According to DFT-r2SCAN, RuSi (Pm-3m) (in shear on (110) along [1-11], other stresses relaxed) (remark: past the first instability in r2SCAN) has a strain normal to the plane (at 14% shear strain) of 2.3 %, a strain normal to the plane (at 17.5% shear strain) of 3.5 %, a strain normal to the plane (at 19.8% shear strain) of 4.4 %, a strain normal to the plane (at 21% shear strain) of 4.9 %, a strain normal to the plane (at 22.8% shear strain) of 5.7 % and a strain normal to the plane (at 24.5% shear strain) of 6.3 %.
According to DFT-r2SCAN, AlCo (Pm-3m, No. 221) ((110)[001] shear at a constant hydrostatic pressure of 4 GPa, other stress components relaxed, stress and strain relative to the hydrostatic state) (remark: run without spin, though a magnetic state lies lower at the highest stress) has a strain normal to the plane (at 21% shear strain) of 4.8 %, a strain normal to the plane (at 24.5% shear strain) of 6.1 %, a strain normal to the plane (at 28% shear strain) of 7.5 %, a strain normal to the plane (at 31.5% shear strain) of 8.8 % and a strain normal to the plane (at 35% shear strain) of 10.2 %.
At the DFT-r2SCAN level, In (I4/mmm, No. 139) (bct structure, (011) plane sheared toward [1-11], with the other stresses relaxed) (remark: in r2SCAN the structure is unstable, or nearly so, even before it's strained) shows a strain normal to the plane (at 7.9% shear strain) of 2.8 %, a strain normal to the plane (at 8.8% shear strain) of 3.3 % and a strain normal to the plane (at 10.5% shear strain) of 4.8 %.
According to DFT-r2SCAN, AlFe (Pm-3m, No. 221) (shear plane (110), shear direction [001], remaining stresses zero) (remark: a lower, probably false magnetic state was set aside; run without spin, though a magnetic state lies lower at the highest stress; past the first instability in r2SCAN) has a strain normal to the plane (at 17.5% shear strain) of 4.0 %, a strain normal to the plane (at 21% shear strain) of 5.4 %, a strain normal to the plane (at 24.5% shear strain) of 6.8 %, a strain normal to the plane (at 28% shear strain) of 8.1 %, a strain normal to the plane (at 31.5% shear strain) of 9.4 % and a strain normal to the plane (at 35% shear strain) of 10.5 %.
At the DFT-r2SCAN level, Al₃Ta (I4/mmm, No. 139) (D0₂₂, shear (001)/[010], all other stress components relaxed) shows a strain normal to the plane (at 1.4% shear strain) of 0.0 %, a strain normal to the plane (at 3.5% shear strain) of 0.1 %, a strain normal to the plane (at 7% shear strain) of 0.4 %, a strain normal to the plane (at 10.5% shear strain) of 1.0 %, a strain normal to the plane (at 14% shear strain) of 1.7 % and a strain normal to the plane (at 17.5% shear strain) of 2.5 %.
According to DFT-r2SCAN, Al₃V (I4/mmm, No. 139) (D0₂₂, shear (001)/[110], all other stress components relaxed) (remark: run without spin, though a magnetic state lies lower at the highest stress) has a strain normal to the plane (at 1.4% shear strain) of 0.0 %, a strain normal to the plane (at 3.5% shear strain) of 0.1 %, a strain normal to the plane (at 7% shear strain) of 0.4 %, a strain normal to the plane (at 10.5% shear strain) of 1.0 %, a strain normal to the plane (at 14% shear strain) of 1.7 % and a strain normal to the plane (at 17.5% shear strain) of 2.5 %.
According to DFT-PBEsol, Ni (Fm-3m) (in shear on (001) along [110], other stresses relaxed) (remark: past the first instability in PBEsol) has a strain normal to the plane (at 17.5% shear strain) of 5.3 %, a strain normal to the plane (at 21% shear strain) of 7.0 %, a strain normal to the plane (at 24.5% shear strain) of 8.8 % and a strain normal to the plane (at 28% shear strain) of 10.5 %.
According to DFT-r2SCAN, ScAl₃ (Pm-3m, No. 221) (Cu3Au-type structure, (110) biaxial tension, in-plane strains equal, out-of-plane direction relaxed) has a strain normal to the plane (at 0.8% biaxial strain) of -0.3 %, a strain normal to the plane (at 2% biaxial strain) of -0.7 %, a strain normal to the plane (at 4% biaxial strain) of -1.3 %, a strain normal to the plane (at 6% biaxial strain) of -1.8 %, a strain normal to the plane (at 8% biaxial strain) of -2.3 % and a strain normal to the plane (at 10% biaxial strain) of -2.8 %.
At the DFT-r2SCAN level, an ordered alloy with boron at a site fraction x = 1/8 on the indium sublattice of InP (F-43m, No. 216) (electrically neutral F-43m cell of In₇BP₈, shear loading along [11-2] on (111), fully relaxed apart from the imposed shear) shows a strain normal to the plane (at 21% shear strain) of -0.3 %, a strain normal to the plane (at 24.5% shear strain) of -0.5 %, a strain normal to the plane (at 28% shear strain) of -0.8 % and a strain normal to the plane (at 29.8% shear strain) of -0.9 %.
According to DFT-r2SCAN, ZrN (Fm-3m) (in shear on (110) along [1-10], other stresses relaxed) has a strain normal to the plane (at 1.4% shear strain) of 0.0 %, a strain normal to the plane (at 3.5% shear strain) of 0.2 %, a strain normal to the plane (at 7% shear strain) of 0.8 % and a strain normal to the plane (at 10.5% shear strain) of 1.7 %.
At the DFT-r2SCAN level, ScN (Fm-3m, No. 225) (shear plane (001), shear direction [110], remaining stresses zero) shows a strain normal to the plane (at 1.4% shear strain) of 0.0 %, a strain normal to the plane (at 3.5% shear strain) of 0.1 %, a strain normal to the plane (at 7% shear strain) of 0.3 %, a strain normal to the plane (at 10.5% shear strain) of 0.6 %, a strain normal to the plane (at 14% shear strain) of 1.1 % and a strain normal to the plane (at 17.5% shear strain) of 1.9 %.
According to DFT-r2SCAN, SrF₂ (Fm-3m, No. 225) (C1 fluorite lattice, fully relaxed shear along [100] on the (001) plane) (remark: past the first instability in r2SCAN) has a strain normal to the plane (at 49% shear strain) of 10.2 %.